Computed values

Formula & Case & Functional & Remark & Result \\
\hline
SiO2 on 3C-SiC(001) & mean line of the regular Si atoms inside the 3C-SiC in a stack & PBEsol ΔSCF on HSE06 geometries & one small model of the interface & core-level Si 2p binding energy (from the valence band maximum of 3C-SiC, calibrated to one measured line) 99.73 eV \\
HfO2/SiO2/(110) Si heterostructure & mean line of the regular Si atoms inside the amorphous SiO2 on the channel's lower face in a stack & PBEsol ΔSCF on HSE06 geometries & one small model of the interface; includes this model's interface dipole & XPS binding energy of Si 2p with respect to the silicon valence band edge, calibrated to a single experimental line 102.62 eV \\
amorphous SiO2 sandwiched between W(110) electrodes with 1.8 additional O atoms/nm² & mean line of the regular Si atoms 3 to 5.5 Å from the metal in the amorphous SiO2 in a stack & r²SCAN ΔSCF & one small model of the interface; the stack has a lower, rebuilt form; the oxide's binding energies are probably too high & XPS binding energy of Si 2p with respect to the Fermi level, calibrated to a single experimental line 103.34 eV \\
SiO2 on Si(001) (model 3) & mean line of the regular Si atoms inside the Si in a stack & PBEsol ΔSCF on HSE06 geometries & one small model of the interface & XPS binding energy of Si 2p with respect to the silicon valence band edge, calibrated to a single experimental line 99.60 eV \\